Simulation summary

optB86b-vdW run on Au6CuPdIn2 (P3m1), 1:1 superlattice (remark: doubtful: it includes the strain energy of another functional's geometry) finished: ΔHf = -0.02 eV atom⁻¹
MACE-MPA-0 (machine-learned potential) run on Pd2B (I4/mcm) finished: ΔHf = -0.08 eV atom⁻¹
GGA-PBEsol run on Mg4Ru2CuAg (P4/mmm), 1:1 superlattice finished: ΔHf = 0.01 eV atom⁻¹
RPA@r2SCAN run on B2 RuAl (Pm-3m) finished: ΔHf = -0.65 eV atom⁻¹; vs experiment: formation enthalpy = -120 kJ/mol
SevenNet-l3i5 (machine-learned potential) run on Ag2InGaO4 (P2/c), 2:2 superlattice finished: ΔHf = -1.13 eV atom⁻¹
PET-OMat-S (machine-learned potential) run on Hf2Fe2Ir2AlGa (P-4m2), 2:2 superlattice finished: ΔHf = -0.65 eV atom⁻¹
SevenNet-0 (machine-learned potential) run on V3Cr3Sn2 (R32), 1:1 superlattice finished: ΔHf = 0.02 eV atom⁻¹
r²SCAN run on TaNbPt (Fmmm) finished: ΔHf = -0.46 eV atom⁻¹
LDA run on Mn2FeIr2CoAl2 (P-4m2) (remark: doubtful: it includes the strain energy of another functional's geometry) finished: ΔHf = -0.30 eV atom⁻¹
rVV10 run on CoSe, sheet finished: ΔHf = -0.06 eV atom⁻¹
HSE06 run on SrAgAu4 (P-6m2) (remark: doubtful: it includes the strain energy of another functional's geometry) finished: ΔHf = -0.41 eV atom⁻¹
PET-OMat-S (machine-learned potential) run on La2Y2Mg2AlGa (Pma2), 2 + 2 superlattice finished: ΔHf = -0.30 eV atom⁻¹